DFT results

With DFT-r2SCAN, we obtain for wurtzite BeTe (P63mc) (+1.2% biaxial strain in the (0001) plane) a perpendicular strain ε⊥ along the (0001) normal of -0.360 %.

Calculations on CsRbHCl (R3m) (+1.6% biaxial strain in the (0001) plane) with DFT-HSE06 yield a perpendicular strain ε⊥ along the (0001) normal of -1.295 %.